First-principles data

At the r2SCAN meta-GGA level, the hydrogen-phosphorus pair (H$_{i}$–P$_{N}$) in wurtzite GaN (Cs-symmetric defect, net charge +1) (remark: the structure may be metastable in r2SCAN) shows a H-N bond distance at the defect site of 1.022 Å and a total spin magnetic moment of 0 Bohr magnetons. According to PBEsol at r2SCAN's lattice, the hydrogen-boron pair (H$_{i}$–B$_{Al}$) in wurtzite AlN in P6$_{3}$mc (Cs-symmetric defect, net charge +1) has a H-N bond distance at the defect site of 1.026 Å, a H···N distance from the defect H atom to the nearest acceptor it points toward of 2.319 Å and a ⟨d(B–N)⟩ over 3 N neighbors of the defect B of 1.524 Å. At the HSE06 at r2SCAN's lattice level, interstitial H in β-Si3N4 in P63/m (charge +1, C3 symmetry) shows a H-N bond distance at the defect site of 1.073 Å and a H···N distance from the defect H atom to the nearest acceptor it points toward of 1.627 Å. According to RPBE, a vacancy of B next to interstitial H in h-BN in P63/mmc (at the measured lattice, charge -1, C2v symmetry) has a H-N bond distance at the defect site of 1.027 Å and a H···N distance from the defect H atom to the nearest acceptor it points toward of 1.832 Å.